Formula & Case & Theory & Remark & Ground-state intrinsic atomic orbital (IAO) charge on the silicon atom [e] \\
\hline
SiO2-on-Si(001) system compressed by 1.5% along both in-plane axes & Si atom (bonded to 3 Si at 2.31 to 2.33 Å; 2.5 Å from the defect's centre; 3.6 Å into the Si from the interface) at a Si vacancy (charge +1; spin moment 1 μB; 2.1 Å into the Si from the interface) in a stack & hybrid DFT (HSE06) & one small model of the interface & -0.05 \\